{"formula": "bixbyite indium(III) oxide", "case": "complex formed by a Mo atom occupying an In lattice site and a Mg atom occupying an In lattice site, charge +1, spin 1/2, on the In site with 6 O at a mean 2.18 Å and the In site with 6 O at a mean 2.19 Å, about C1 symmetry, nucleus: Mg with 5 O at 2.04 to 2.18 Å, part of the defect, 3.45 Å from the atom with the most spin", "xc": "HSE06", "remark": "the isotropic part lacks core polarization", "isotropic ²⁵Mg hyperfine coupling a [MHz]": -0.47, "axial ²⁵Mg hyperfine coupling b (A∥ = a + 2b) [MHz]": -0.12}